tetragonal Sc₄ZrPd₅ (space group P4/mmm, No. 123), Mg incorporated on the Sc sublattice (site 2 of 2), with 12.5% magnesium
functional: hybrid DFT (HSE06)
density of states within about 0.4 eV of the Fermi level: 0.590 states/eV per atom

orthorhombic Sc₃InO₂ (space group Pmmn, No. 59), neutral native Sc interstitial, supercell size: 24 atoms
functional: DFT (r2SCAN)
density of states within about 0.4 eV of the Fermi level: 0.548 states/eV per atom

WC-type MoN, Sc incorporated on the Mo sublattice, with 5.56% scandium
functional: DFT (PBEsol)
density of states within about 0.4 eV of the Fermi level: 0.507 states/eV per atom

tetragonal ZrCuGaGe (space group P4/nmm, No. 129), neutral Ge vacancy, supercell size: 32 atoms
functional: HSE12
density of states within about 0.4 eV of the Fermi level: 0.406 states/eV per atom

triclinic ordered PtSe₁.₆Te₀.₄ (space group P1̄, No. 2), Sb incorporated on the Se sublattice (site 1 of 4), 1 out of 16
functional: DFT (r2SCAN)
density of states within about 0.4 eV of the Fermi level: 0.227 states/eV per atom

AuCuIn (space group I4mm)
functional: DFT (r2SCAN)
density of states within about 0.4 eV of the Fermi level: 0.299 states/eV per atom

Au2Ag (space group I41/amd), neutral Ag vacancy, 24-atom cell
functional: hybrid DFT (HSE06)
density of states within about 0.4 eV of the Fermi level: 0.263 states/eV per atom

orthorhombic Ti₁₂Mo₂FeNi (space group Cmmm, No. 65)
functional: DFT (r2SCAN)
density of states within about 0.4 eV of the Fermi level: 1.275 states/eV per atom
energy of mixing from Ti6MoFe and Ti6MoNi in the I4/mmm structure: -5.420 meV/atom

orthorhombic WV₂IrO₈ (space group Imm2, No. 44), Sc incorporated on the vanadium sublattice (site 2 of 2), 1 out of 6
functional: DFT (r2SCAN)
density of states within about 0.4 eV of the Fermi level: 0.206 states/eV per atom
spin polarisation near the Fermi level: 76.49 %
net spin moment of the cell: 7 μB
largest spin moment on one atom: 1.446 μB

MgRh3B (space group Pm-3m), Ga substituting for B, 25% Ga
functional: WC
density of states within about 0.4 eV of the Fermi level: 0.802 states/eV per atom

Ag9Ga2Sn16 (space group I4mm), middle pair
functional: r²SCAN+SOC
density of states within about 0.4 eV of the Fermi level: 0.378 states/eV per atom

La3ZnO6 (space group Cmc21)
functional: optB88-vdW
density of states within about 0.4 eV of the Fermi level: 0.892 states/eV per atom

Pt9Pd2Sb (space group P4/mmm)
functional: BEEF-vdW
density of states within about 0.4 eV of the Fermi level: 1.200 states/eV per atom

orthorhombic Ta₂W₃C₅ (space group Amm2, No. 38), neutral C vacancy (site 3 of 3), supercell size: 30 atoms
functional: DFT (PBEsol)
density of states within about 0.4 eV of the Fermi level: 0.435 states/eV per atom

tetragonal Co₂ZrSi₂ (space group I4/mmm, No. 139), Be incorporated on the Co sublattice, 1 out of 10
functional: DFT (PBEsol)
density of states within about 0.4 eV of the Fermi level: 0.561 states/eV per atom

orthorhombic Nb₁₂Pd₃In (space group Pmmm, No. 47), neutral Nb vacancy (site 5 of 5), supercell size: 32 atoms
functional: DFT (PBEsol)
density of states within about 0.4 eV of the Fermi level: 1.034 states/eV per atom

TaReS4 (space group P-1), Br substituting for S (site 3 of 4), 1 in 24
functional: rVV10
density of states within about 0.4 eV of the Fermi level: 0.293 states/eV per atom

cubic ordered Sr₀.₅Ca₀.₅Ga₂ (space group F4̄3m, No. 216), neutral Ca vacancy, supercell size: 48 atoms
functional: PBEsol+D3(BJ)
remark: doubtful
density of states within about 0.4 eV of the Fermi level: 0.543 states/eV per atom

tetragonal Ag₇Cu (space group I4/mmm, No. 139)
functional: HISS
density of states within about 0.4 eV of the Fermi level: 0.230 states/eV per atom

monoclinic Mg₄PdBi (space group C2/c, No. 15)
functional: DFT (r2SCAN)
density of states within about 0.4 eV of the Fermi level: 0.310 states/eV per atom

rhombohedral Ca₄RhAg₃ (space group R3̄m, No. 166), neutral Ag vacancy (next to 3 Ag, 8 Ca and 3 Rh), supercell size: 32 atoms
functional: r²SCAN+D3(BJ)-ATM
density of states within about 0.4 eV of the Fermi level: 0.488 states/eV per atom

TcSi (space group P213), Pb substituting for Si, 1 in 16
functional: DFT (r2SCAN)
density of states within about 0.4 eV of the Fermi level: 0.672 states/eV per atom

tetragonal VSiSb (space group P4/nmm, No. 129), Mo incorporated on the vanadium sublattice, 1 out of 8
functional: hybrid DFT (HSE06)
density of states within about 0.4 eV of the Fermi level: 0.141 states/eV per atom

tetragonal ZrPt₅Zn₄ (space group P4/mmm, No. 123), neutral native Pt interstitial, supercell size: 40 atoms
functional: GAM
density of states within about 0.4 eV of the Fermi level: 0.360 states/eV per atom